First-principles data

formula & system & theory & result \\
\hline
third transition state for Ge–O bond cleavage in Ge(OH)$_3$-OGe(OH)$_3$ (GeO$_2$ cluster model) by H$_3$PO$_4$ in water & 1 further explicit water, etchant at 1 mol/L, associative path; at this point: 2 H transfers & B3LYP-D4/C-PCM & Ge-O distance (bond to the leaving group) 1.855 Å; magnitude of the imaginary frequency 499 cm-1 \\
the second intermediate in the aqueous cleavage of the Ge-O bond of Ge(OH)3-OSiH3 (a cluster model of SiGe's oxide) by acid hydrolysis with H3O⁺ & 4 further explicit waters, etchant at 1 mol/L, associative path; at this point: adduct & B3LYP-D4/C-PCM & Ge-O distance (bond to the leaving group) 1.964 Å \\
TS2 for Ge–O bond cleavage in Ge(OH)-OGeOH (GeO cluster model) by aqueous OH⁻ & 3 further explicit waters, etchant at 1 mol/L, associative path; at this point: 2 H transfers & B3LYP-D4/C-PCM & Ge-O distance (bond to the leaving group) 2.095 Å; magnitude of the imaginary frequency 883 cm-1 \\
the first transition state in the aqueous cleavage of the Ge-O bond of GeH2(GeH3)-OH (a cluster model of germanium) by OH⁻ & 3 further explicit waters, etchant at 1 mol/L, associative path; at this point: Ge-O forms and H transfer & B3LYP-D4/C-PCM & Ge-O distance (bond to the leaving group) 1.921 Å; magnitude of the imaginary frequency 802 cm-1; Ge-O distance (forming bond) 2.423 Å; angle between the forming bond and the bond to the leaving group 174 degrees \\